formula; space group; method; remark; excess enthalpy over a mechanical mixture of P6/mmm SrCu2Al3 and P6/mmm CaCu2Al3 [meV atom⁻¹]
ordered Sr0.5Ca0.5Cu2Al3; P6/mmm; SCAN; doubtful: it includes the strain energy of another functional's geometry; 3.469